Computed values

amorphous SiO2 with 4.1 OH per nm², inhibitor layer of CF3C2H4SH (bound by CF3C2H4SH + OH* → C3H4SF3* + H2O), 1.45 nm² cell
functional: rev-vdW-DF2//r2SCAN+rVV10
remark: r2SCAN+rVV10 missed its lab check on layers' densities and losses; one patch of a glass that a learned potential made; the full layer is unfavourable at 200 °C and 100 Pa; the slab has a lower form; this layer may not form
saturation packing density, limited by available sites or by a loss of over 0.6 eV in energy gain relative to the first molecule: 3.4 molecules per nm²